DFT results

DFT (r2SCAN) gives Ti$_{4}$AuAsN$_{2}$ (space group P-6m2) a resistivity from phonons at 300 K (in the basal plane) of 28.89 μΩ cm, a resistivity from phonons at 300 K (along c) of 63.65 μΩ cm, an electron-phonon coupling constant λ of 0.313 and an electrons' mean free path at 300 K of 6.206 nm. DFT (r2SCAN) predicts that Zr$_{6}$Si$_{2}$P (space group P-62m) (lattice parameters set to Zr$_{6}$Al$_{2}$P values) has a resistivity from phonons at 300 K (in the basal plane) of 78.56 μΩ cm, a resistivity from phonons at 300 K (along c) of 15.11 μΩ cm, an electron-phonon coupling constant λ of 0.185 and an electrons' mean free path at 300 K of 10.66 nm. DFT (PBEsol) gives MoGaSb (space group I4mm) (lattice parameters set to MoAlSb values) (remark: doubtful) a resistivity from phonons at 300 K (in the basal plane) of 40.26 μΩ cm, a resistivity from phonons at 300 K (along c) of 34.26 μΩ cm, an electron-phonon coupling constant λ of 0.119 and an electrons' mean free path at 300 K of 17.71 nm. DFT (r2SCAN) gives BaCdIn$_{3}$ (space group I4mm) a resistivity from phonons at 300 K (in the basal plane) of 19.87 μΩ cm, a resistivity from phonons at 300 K (along c) of 45.56 μΩ cm, an electron-phonon coupling constant λ of 0.475 and an electrons' mean free path at 300 K of 7.999 nm.